{"formula": "RhAl₀.₂₅Mn₀.₇₅", "sg": "Pm3̄m, no. 221", "case": "disordered solid solution", "xc": "DFT (r2SCAN)", "enthalpy of formation [eV atom⁻¹]": -0.62}
{"formula": "BaP₄Te₂", "sg": "Pnma, no. 62", "case": "oxygen dopant on a phosphorus site, Wyckoff site 4c, atomic coordinates 0.1, 0.25, 0.67", "xc": "r2SCAN+rVV10 with HSE06 band edges", "remark": "further charges may be stable", "emission FWHM at room temperature for electron capture in charge state +1 [eV]": 0.37}
{"formula": "o-HfO₂", "sg": "Pca2₁, no. 29", "case": "scandium dopant on a hafnium site neighboring a strontium dopant on a hafnium site", "xc": "DFT (r2SCAN)", "remark": "the host may rearrange around Sc_Hf–Sr_Hf(+2); the host may rearrange around Sr_Hf(+2)", "association energy (energy released on pairing) for Sc_{Hf}⁰ + Sr_{Hf}²⁺ → (Sc_{Hf}-Sr_{Hf})²⁺ [eV]": 0.49}
{"formula": "hexagonal La₂O₃", "case": "germanium dopant on a lanthanum site neighboring a germanium dopant on a lanthanum site", "xc": "hybrid DFT (HSE06)", "remark": "some electrons of Ge_La–Ge_La(-4) may be the host's own; Ge_La–Ge_La(-4) may not be converged; the host may rearrange around Ge_La–Ge_La(-4)", "total magnetic moment in charge state -4 [μB]": 0}
{"formula": "MoTi₄Ba₅O₁₅", "sg": "Cmmm, no. 65", "xc": "DFT (r2SCAN)", "net magnetic moment μ [μ_B/atom]": 0.00}
{"formula": "double perovskite IrPr₂NaO₆", "xc": "DFT (r2SCAN)", "nearest-neighbour Ir–O distance [Å]": 1.94, "nearest-neighbour Na–O distance [Å]": 2.23, "nearest-neighbour Pr–O distance [Å]": 2.36}
{"formula": "Al₄Sb₃As", "sg": "P4̄3m, no. 215", "case": "(210)-oriented surface, terminated by Al over SbAs, from the bulk band edges", "xc": "r2SCAN+rVV10", "ionisation energy [eV]": 4.99}
{"formula": "MnMgBaF₇", "sg": "P2₁/c, no. 14", "case": "(010)-oriented surface, terminated by 2 F over BaF, from the bulk band edges", "xc": "hybrid DFT (HSE06)", "electron affinity (EA) [eV]": 3.68}
{"formula": "Cs3IO5", "sg": "Cmcm", "case": "Sr on Cs's site, site 8e at 0.27 0 0", "xc": "hybrid DFT (HSE06)", "donor level (+/0) above Ev [eV]": 2.89, "donor ionization energy (+/0) [eV]": 1.09, "acceptor ionization energy (0/-) [eV]": 3.11, "acceptor level (0/-) below Ec [eV]": 0.87}
{"formula": "Pt₀.₇₅Rh₀.₂₅", "sg": "Fm3̄m, no. 225", "case": "disordered solid solution", "xc": "DFT (r2SCAN)", "enthalpy of formation [eV atom⁻¹]": -0.01}
{"formula": "Pb₂K₆O₅", "sg": "P1̄, no. 2", "case": "(122̄)-oriented surface, terminated by O over K₆Pb₂O₄", "xc": "DFT (r2SCAN)", "theoretical Eg(surface) [eV]": 0.50}
{"formula": "SnF₂", "sg": "P3̄m1, no. 164", "xc": "r2SCAN+rVV10", "theoretical band gap of the monolayer [eV]": 3.95, "theoretical Eg,dir (monolayer) [eV]": 4.35, "theoretical monolayer band gap with spin-orbit coupling [eV]": 3.92}
{"formula": "Sr3P6O6N8", "sg": "P-3", "case": "C on O's site, in equilibrium with the phases into which the crystal would decompose", "xc": "r2SCAN with HSE06 band edges", "midgap formation energy [eV]": 4.41}
{"formula": "AlB2-type MnB₂", "case": "V_{B} migration, path: the easiest", "xc": "r2SCAN on a learned potential's paths", "barrier height for migration [eV]": 0.98}
{"formula": "ErAgSe2", "sg": "P212121", "xc": "DFT (r2SCAN)", "enthalpy of formation [eV atom⁻¹]": -1.42}
{"formula": "Be₃ZnO₄", "sg": "I4̄2m, no. 121", "case": "(103)-oriented surface, terminated by half a plane of O over Be, from the bulk band edges", "xc": "hybrid DFT (HSE06)", "ionisation energy [eV]": 8.03}